At the mBEEF level, Zr2TaRu6Al3 (Cmmm) (on the lattice of Zr2TaRu6In3) shows a mean density of states in a window of roughly ±0.4 eV centred on E<sub>F</sub> of 0.435 states/eV per atom.
At the HSE06 level, MoHf<sub>2</sub>C<sub>3</sub> (P-3m1, No. 164) (remark: doubtful: it includes the strain energy of another functional's geometry) shows a formation energy per atom of -0.68 eV atom⁻¹.
At the SevenNet-0 (machine-learned potential) level, Ga<sub>2</sub>Au<sub>2</sub>SSe<sub>3</sub> (C2, No. 5) shows a bulk modulus K of 45 GPa.
At the r2SCAN+D3(BJ)-ATM level, MgLu2O4 (Imma) shows a mean atomic volume of 13.1 A^3/atom.
At the PBEsol level, MoNaCsCl<sub>6</sub> (P312, No. 149) shows a lowest zone-centre optic mode frequency (negative when imaginary) of 10.73 1/cm.
At the r2SCAN level, Zn<sub>2</sub>CdMgS<sub>4</sub> (Cm, No. 8) (+0.8% biaxial strain in the (001) plane) shows a static dielectric constant of 8.2.
According to HSEsol, Sn<sub>2</sub>PtTi<sub>6</sub> (P-62m, No. 189) has a calculated bandgap energy of 0.00 eV.
According to rMS-RPBEl, Pd2Tl3 (P-3m1) has a formation energy per atom of -0.16 eV atom⁻¹.